Simulation summary

Zr2Nb2BiSb (Cmcm) by PET-OMat-S (machine-learned potential) → VRH shear modulus G 24.48 GPa, isotropic Young's modulus in the Voigt–Reuss–Hill (VRH) scheme 68.54 GPa, highest phonon frequency at q = 0 for the cell used in the calculation 239.8 1/cm, ΔE_mix vs. I4/mmm ZrNbSb and I4/mmm ZrNbBi 10.90 meV/atom, ν (Hill average) 0.400, longitudinal wave velocity of the polycrystalline aggregate 4.094 km/s
ordered In1.5Ga1.5S4 (Imm2), neutral vacancy on the In sublattice (V_In) (6-fold site), 28 atoms per supercell by r²SCAN+rVV10 → density of states N(E) averaged over approximately E_F ± 0.4 eV 0.109 states/eV per atom
HgZn2SSe2 (Cm), neutral antisite Zn on the Hg sublattice (Zn_Hg), 36 atoms per supercell by hybrid DFT (HSE06) → mean radial shift ⟨Δr⟩ of the defect's first neighbours (negative if inward) -0.159 Å, largest atomic shift in the host crystal 0.174 Å
Sc4BBrCl4 (C2/m) by hybrid DFT (HSE06) → density of states N(E) averaged over approximately E_F ± 0.4 eV 0.292 states/eV per atom
SrGa2O4 (Fd-3m) by MACE-MPA-0 (machine-learned potential) → ν (Hill average) 0.391
Mo5B2As (I4/mcm) by DFT (r2SCAN) → atomic volume 12.8 Å^3/atom
K5AuI4 (I4/mmm), neutral K vacancy (next to 4 Au and 2 I), 30-atom cell by DFT (r2SCAN) → mean radial shift ⟨Δr⟩ of the defect's first neighbours (negative if inward) 0.307 Å, largest atomic shift in the host crystal 1.013 Å
Al3In5P8 (C2/m) by optB88-vdW → density of states N(E) averaged over approximately E_F ± 0.4 eV 0.291 states/eV per atom